Crystal & Symmetry & Case & Theory & Remark & Result \\
\hline
InAl2P2As & Imm2 & (100) surface, 8.0 Å film & PBE+D3(BJ) & doubtful: it includes the strain energy of another functional's geometry & surface energy 0.9 J/m^2 \\
GePd2Si & Pmc2_1 & aluminum at the silicon position, 1 out of 8 & PBEsol & - & a 3.474 Å; b-axis length 6.190 Å; unit cell dimension c 5.661 Å; average nearest-neighbor distance at the 8-coordinate dopant site 2.649 Å; relative change in volume per atom 0.222 % \\
C2N3Zr5 & R-3m & - & LDA & - & electronic DOS in a window of about ±0.4 eV centered on the Fermi energy 0.271 states/eV per atom \\
Ge3Si5Ta2W2 & Pm & aluminum at the silicon position (site 4 of 5), 20% Al doping & PBEsol & - & electronic DOS in a window of about ±0.4 eV centered on the Fermi energy 0.297 states/eV per atom \\
(110) AlN2Sc surface & P4/mmm & film thickness 10.7 Å & HSEsol & - & electron affinity 1.9 eV \\
BiSc3Se2Te3S & - & sheet & LDA & doubtful: it includes the strain energy of another functional's geometry & alloy formation energy referenced to the corresponding BiSc3Se2Te4 and BiSc3Se2S4 sheets -17.53 meV atom⁻¹ \\
V6SiAs & Pm-3 & Al substituting for As, 1 in 4 & r2SCAN & - & a 4.707 Å; average nearest-neighbor distance at the 12-coordinate dopant site 2.657 Å; relative change in volume per atom 0.588 % \\
Ge6S5SeSn3Te3 & P31m & - & PBE & - & enthalpy of formation -0.2 eV/atom \\
CdHgTe2 & P3m1 & neutral cadmium-on-tellurium antisite (next to 1 Cd and 3 Hg), relative to the pure elements, supercell of 36 atoms & PET-OMat-S (machine-learned potential) & - & formation enthalpy 1.6 eV \\
L10 GaMn & P4/mmm & molybdenum at the manganese position, doped with 6.25% molybdenum and biaxially strained by +1.5% in the (001) plane & PW91 & - & electronic DOS in a window of about ±0.4 eV centered on the Fermi energy 0.548 states/eV per atom; spin polarisation near the Fermi level -26.50 %; net spin magnetic moment per cell 37.59 μ_B; largest local magnetic moment (spin contribution) 2.595 μ_B \\
1T-tin disulfide & - & 2D form, 1 ML & r2SCAN+rVV10 & - & energy of cleavage 0.3 J/m^2 \\
(0001) ilmenite-type lithium niobate surface & - & film thickness 4.6 Å & vdW-DF & - & ionisation energy 6.7 eV \\
GeSi & P-3m1 & lead at the germanium position (site 2 of 3), 4.17% Pb doping & PBE & - & calculated occupied-unoccupied gap 0.055 eV \\
(010) Al2AsGa2P3 surface & Cm & film thickness 3.9 Å & WC & - & electron affinity 3.7 eV \\
BiSbSe3 & R3m & 2D form, 2L & r2SCAN+D3(BJ) & doubtful & ionisation energy 5.5 eV \\
AsGa2InSb2 & P3m1 & selenium at the antimony position (next to 1 Ga and 3 In), 1 out of 8 & rSCAN & - & electronic DOS in a window of about ±0.4 eV centered on the Fermi energy 0.116 states/eV per atom \\
Li2AuP & P63/mmc & (0001) surface, 3.9 Å film & PET-OMat-S (machine-learned potential) & - & surface energy 0.4 J/m^2 \\
SeSn2Te & C2/m & 2D form, 1 ML & rev-vdW-DF2 & - & hole conductivity effective mass (directional harmonic mean) 0.072 m0 \\
BaHf2O6Sn & Pmm2 & - & PBEsol & - & cell volume per atom 14 Å3/atom \\
Al5GaPSb5 & Pm & - & PBE & - & hole conductivity effective mass (directional harmonic mean) 0.152 m0 \\
zirconium nitride & I4/mmm & -3% biaxial strain in the (001) plane & r2SCAN & - & electronic DOS in a window of about ±0.4 eV centered on the Fermi energy 0.302 states/eV per atom \\
(100) GeNi4Si surface & Pmn2_1 & film thickness 3.7 Å & LDA & doubtful: it includes the strain energy of another functional's geometry & surface energy 2.3 J/m^2 \\
CGeSi2 & P3m1 & bismuth at the germanium position, 1 out of 9 & PBEsol & - & electronic DOS in a window of about ±0.4 eV centered on the Fermi energy 0.288 states/eV per atom \\
Cd6SSe5 & P3m1 & arsenic at the selenium position (site 3 of 5), 1 out of 15 & PBEsol & - & ΔE_sub 2.0 eV \\